* Sb6SeTe8 in P3m1: r2SCAN+D3(BJ) lattice parameter along the a axis 4.249 Å, c lattice constant 30.71 Å
* ZnCd4Se2Te3 in No. 44: HSE06 lattice parameter along the a axis 4.464 Å, cell parameter along the b axis 4.465 Å, c lattice constant 31.54 Å, ρ 5.577 g cm⁻³, average nearest-neighbour interatomic distance 2.706 Å, shortest nearest-neighbor distance 2.677 Å